First-principles data

Within r²SCAN, Sr$_4$CoN$_3$ (P4$_2$/mmc, #131) (remark: the magnetic order is undecided) is found to have a largest atomic moment of 2.01 μB, a magnetisation of 0.19 T and a size of the spin polarisation at Fermi level of 24 %. Within r2SCAN+rVV10, ScVAsSe$_2$ (P2/c, #13) is found to have a volume of 21.7 Å³ per atom.